α-bismuth oxide (space group P21/c); PBEsol (remark: without LO-TO splitting); highest zone-center phonon: 518 cm-1